DFT results

formula & system & method & remark & result \\
\hline
fluorine outdiffusion at silicon-terminated tetragonal WSi$_{2}$(112) & F coverage 4.8 nm⁻² (4 per cell), least strongly bound atom, lowest-energy site at depth 2.15–4.3 Å → lowest-energy subsurface site at depth ≤ 2.15 Å, others stay on the surface & RPBE + harmonic transition-state theory on rescaled rev-vdW-DF2 geometries and vibrations & not checked against measurements; metastable, as a structure with a displaced host atom lies lower & log10 of the rate constant in s⁻¹ (200 °C) 2.9; log10 of the rate constant in s⁻¹ (300 °C) 4.7; log10 of the rate constant in s⁻¹ (400 °C) 5.9 \\
out-diffusion of H at the ferromagnetically ordered Co(0001) surface & the least strongly bound of 10.5 H/nm² adsorbed atoms (5 per cell), the others staying on the surface, from its preferred site 2.15 to 4.3 Å below the surface up to its preferred site in the top 2.15 Å, without quantum tunnelling & r2SCAN+rVV10 + harmonic transition-state theory on rescaled rev-vdW-DF2 geometries and vibrations & not checked against measurements & log10 of the rate constant in s⁻¹ (200 °C) 4.7; log10 of the rate constant in s⁻¹ (300 °C) 6.2; log10 of the rate constant in s⁻¹ (400 °C) 7.2 \\
nitrogen ingress at the stepped (10$\bar{1}$5) face of ruthenium & 4.9 nitrogen adatoms per square nanometer (5 per cell), all left on the surface but the most weakly bound, which moves from its best surface site to its best buried site no deeper than 2.15 Å & rev-vdW-DF2 + harmonic transition-state theory & not checked against measurements; a lower route may have been missed & log10 of the rate constant in s⁻¹ (200 °C) -5.0; log10 of the rate constant in s⁻¹ (300 °C) -1.8; log10 of the rate constant in s⁻¹ (400 °C) 0.4 \\
P ingress at the Si-terminated (112) face of MoSi$_{2}$ (tetragonal) & θ_P = 1.2 atoms/nm², lowest surface minimum → lowest subsurface minimum ≤ 2.15 Å deep & r2SCAN+rVV10 + harmonic transition-state theory on rescaled rev-vdW-DF2 geometries and vibrations & not checked against measurements; the saddle leads to a state with a displaced host atom & log10 of the rate constant in s⁻¹ (200 °C) -39.5; log10 of the rate constant in s⁻¹ (300 °C) -30.4; log10 of the rate constant in s⁻¹ (400 °C) -23.9 \\
amorphous SiO2 of low density & reaction Si-O + H2 → Si-H + H-O of one molecule with one Si-O bond, at one 1.61 Å bond picked as typical, with the attacked Si bonded to 4 O, and the leaving O to 2 Si at an angle of 125° to the bond & transition-state theory on r2SCAN+rVV10 & not checked against measurements; the glass is a bond-switching model; may be several orders of magnitude too high; leaves out any barrier to the bond's final parting; no tunnelling or back reaction & log10 of the rate constant in s⁻¹ (once the molecule is beside the bond, 25 °C) -33.8; log10 of the rate per bond in s⁻¹ (in equilibrium with the gas at 1 bar, 25 °C) -38.8 \\
migration of the F atom deeper into NiAl at its Al-terminated (100) surface & 4.5 fluorine adatoms per square nanometer (3 per cell), all left on the surface but the most weakly bound, which moves from its best surface site to its best buried site no deeper than 2.15 Å & RPBE + harmonic transition-state theory on rescaled rev-vdW-DF2 geometries and vibrations & not checked against measurements; metastable, as a structure with another adatom moved lies lower; the saddle leads to a state with another adatom moved & log10 of the rate constant in s⁻¹ (200 °C) -36.7; log10 of the rate constant in s⁻¹ (300 °C) -28.0; log10 of the rate constant in s⁻¹ (400 °C) -22.0 \\
inward diffusion of B at the Si/Ti-terminated Ti5Si3(0001) surface & 2.1 B atoms/nm², from its most stable site on the surface to that up to 2.15 Å deep & rev-vdW-DF2 + harmonic transition-state theory & not checked against measurements & log10 of the rate constant in s⁻¹ (200 °C) 10.0; log10 of the rate constant in s⁻¹ (300 °C) 10.5; log10 of the rate constant in s⁻¹ (400 °C) 10.9 \\
outward diffusion of H at the Al-terminated γ-TiAl(110) surface & indices of the four-atom cell, the most weakly bound atom of an adsorbed layer of 10.2 H atoms/nm² (7 per cell), with the others left on the surface, from its most stable site 2.15 to 5 Å deep to that up to 2.15 Å deep, no tunneling & RPBE + harmonic transition-state theory on rescaled rev-vdW-DF2 geometries and vibrations & not checked against measurements & log10 of the rate constant in s⁻¹ (200 °C) 6.8; log10 of the rate constant in s⁻¹ (300 °C) 7.9; log10 of the rate constant in s⁻¹ (400 °C) 8.6 \\
La$_{2}$Si$_{2}$O$_{7}$ glass & reaction Si-O + NH3 → Si-NH2 + H-O of one molecule with one Si-O bond, for cleavage of one typical Si–O bond of length 1.61 Å, Si center bound to 4 O, departing O bound to 1 Si and 2 La, angles at O of 95° and 139° to the bond & transition-state theory on r2SCAN+rVV10 & not checked against measurements; a learned potential made the glass; other bonds change too; may be several orders of magnitude too high; the search is unsure in glasses with a metal; includes the molecule's move from another atom, where it may react more easily; the attacked bond doesn't fully break; no tunnelling or back reaction & log10 of the rate constant in s⁻¹ (once the molecule is beside the bond, 25 °C) -20.5 \\
GeS$_{2}$ glass & reaction S-S + H2O → S-OH + H-S of one molecule with one S-S bond, typical single bond, r = 2.02 Å, attacked S (1 S, 1 Ge), leaving S (1 S, 1 Ge, 105° to the bond) & transition-state theory on r2SCAN+rVV10 & not checked against measurements; a learned potential made the glass; may be several orders of magnitude too high; the highest of 2 saddles; no tunnelling or back reaction & log10 of the rate constant in s⁻¹ (once the molecule is beside the bond, 25 °C) -32.6; log10 of the rate per bond in s⁻¹ (in equilibrium with the gas at 1 bar, 25 °C) -33.4 \\
glassy phosphosilicate network of composition Si$_{32}$P$_{4}$O$_{74}$ with 0.125 P atoms per Si & reaction Si-O + CH3OH → Si-OCH3 + H-O of one molecule with one Si-O bond, attack on the Si of one SiO4 unit, at a 1.63 Å bond selected for a low-lying TS and product, leaving O shared by 2 Si at an angle of 126° & transition-state theory on r2SCAN+rVV10 & not checked against measurements; the glass is a bond-switching model; may be several orders of magnitude too high; no tunnelling or back reaction & log10 of the rate constant in s⁻¹ (once the molecule is beside the bond, 25 °C) 1.1; log10 of the rate per bond in s⁻¹ (in equilibrium with the gas at 1 bar, 25 °C) 0.4 \\
O diffusion into the Al/Ru-terminated RuAl(110) surface & 10.5 oxygen adatoms per square nanometer (8 per cell), all left on the surface but the most weakly bound, which moves from its best surface site to its best buried site no deeper than 2.15 Å & r2SCAN+rVV10 + harmonic transition-state theory on rescaled rev-vdW-DF2 geometries and vibrations & not checked against measurements; the slab may have a lower magnetic state; the saddle leads to a state with another adatom moved & log10 of the rate constant in s⁻¹ (200 °C) -1.5; log10 of the rate constant in s⁻¹ (300 °C) 1.0; log10 of the rate constant in s⁻¹ (400 °C) 2.8 \\
H diffusion toward the bulk at the W(100) surface & H coverage 1.2 atoms/nm², from the most stable subsurface site up to 2.15 Å deep to the most stable site at 2.15–4.3 Å depth, tunneling neglected & BEEF-vdW + harmonic transition-state theory on rescaled rev-vdW-DF2 geometries and vibrations & the same calculation in rev-vdW-DF2 missed its lab check & log10 of the rate constant in s⁻¹ (200 °C) 8.8; log10 of the rate constant in s⁻¹ (300 °C) 9.6; log10 of the rate constant in s⁻¹ (400 °C) 10.1 \\
O in-diffusion at C49-TiSi$_{2}$(021) with Si termination & axes a < c < b, 1.2 O atoms/nm², from its most stable site on the surface to that up to 2.37 Å deep & rev-vdW-DF2 + harmonic transition-state theory & not checked against measurements; the real surface would probably be partly covered by its own adatoms; the saddle leads to a state with a displaced host atom & log10 of the rate constant in s⁻¹ (200 °C) -15.8; log10 of the rate constant in s⁻¹ (300 °C) -10.8; log10 of the rate constant in s⁻¹ (400 °C) -7.3 \\
out-diffusion of hydrogen at the stepped (211) surface of rhodium & H coverage 15.5 nm⁻² (11 atoms/cell), the most weakly held atom returning from its lowest-energy site at depth ≤2.15 Å to its lowest-energy surface site, the rest remaining adsorbed, no tunneling & RPBE + harmonic transition-state theory on rescaled rev-vdW-DF2 geometries and vibrations & not checked against measurements & log10 of the rate constant in s⁻¹ (200 °C) 10.7; log10 of the rate constant in s⁻¹ (300 °C) 11.0; log10 of the rate constant in s⁻¹ (400 °C) 11.3 \\
diffusion of subsurface H toward the Si-terminated ZrSi$_{2}$(021) surface & axes c < a < b, the most weakly bound atom of an adsorbed layer of 9.8 H atoms/nm² (6 per cell), with the others left on the surface, from its most stable site 2.58 to 5.16 Å deep to that up to 2.58 Å deep, no tunneling & rev-vdW-DF2 + harmonic transition-state theory & not checked against measurements & log10 of the rate constant in s⁻¹ (200 °C) 10.6; log10 of the rate constant in s⁻¹ (300 °C) 11.0; log10 of the rate constant in s⁻¹ (400 °C) 11.4 \\
inward diffusion of B at the stepped Ir(211) surface & 1.4 B atoms/nm², from its most stable site up to 2.15 Å deep to that 2.15 to 4.3 Å deep & RPBE + harmonic transition-state theory on rescaled rev-vdW-DF2 geometries and vibrations & not checked against measurements & log10 of the rate constant in s⁻¹ (200 °C) -11.2; log10 of the rate constant in s⁻¹ (300 °C) -7.0; log10 of the rate constant in s⁻¹ (400 °C) -4.0 \\
WO$_{3}$ glass & reaction W-O + H2 → W-H + H-O of one molecule with one W-O bond, one typical bond, r = 2.02 Å, θ(W–O–W) = 170°, nearest neighbors of attacked W: 5 O, of leaving O: 2 W & transition-state theory on r2SCAN+rVV10 & not checked against measurements; a learned potential made the glass; its cells are open ones, with large voids; may be several orders of magnitude too high; the search is unsure in glasses with a metal; reducing the cations instead may be far more favourable; rough, as the saddle's unstable mode wasn't resolved; the attacked bond doesn't fully break; no tunnelling or back reaction & log10 of the rate constant in s⁻¹ (once the molecule is beside the bond, 25 °C) -23.6; log10 of the rate per bond in s⁻¹ (in equilibrium with the gas at 1 bar, 25 °C) -25.4 \\
N diffusion into the Si/Ti-terminated TiSi(210) surface & axes b < c < a, the most weakly bound atom of an adsorbed layer of 10.3 N atoms/nm² (10 per cell), with the others left on the surface, from its most stable site up to 2.15 Å deep to that 2.15 to 4.3 Å deep & r2SCAN+rVV10 + harmonic transition-state theory on rescaled rev-vdW-DF2 geometries and vibrations & not checked against measurements; the layer reconstructs the surface, and other reconstructions may be lower & log10 of the rate constant in s⁻¹ (200 °C) -9.3; log10 of the rate constant in s⁻¹ (300 °C) -5.4; log10 of the rate constant in s⁻¹ (400 °C) -2.7 \\
amorphous LaAlO3 & reaction Al-O + H2O → Al-OH + H-O of one molecule with one Al-O bond, at one 1.71 Å bond picked for a low transition state, with the attacked Al bonded to 4 O, and the leaving O to 1 Al and 2 La at angles of 128° and 130° to the bond & transition-state theory on r2SCAN+rVV10 & not checked against measurements; a learned potential made the glass; other bonds change too; may be several orders of magnitude too high; the search is unsure in glasses with a metal; includes the molecule's move from another atom, where it may react more easily; rough, as the saddle's unstable mode wasn't resolved; the attacked bond doesn't fully break; no tunnelling or back reaction & log10 of the rate constant in s⁻¹ (once the molecule is beside the bond, 25 °C) 8.2 \\
In$_{2}$O$_{3}$ glass & reaction In-O + NH3 → In-NH2 + H-O of one molecule with one In-O bond, for a single typical 2.24 Å bond, target In 6-fold coordinated by O, leaving O 4-fold by In at 99°, 100° and 103° to the bond & transition-state theory on r2SCAN+rVV10 & not checked against measurements; a learned potential made the glass; other bonds change too; may be several orders of magnitude too high; the search is unsure in glasses with a metal; includes the molecule's move from another atom, where it may react more easily; rough, as the saddle's unstable mode wasn't resolved; the attacked bond doesn't fully break; no tunnelling or back reaction & log10 of the rate constant in s⁻¹ (once the molecule is beside the bond, 25 °C) -1.9 \\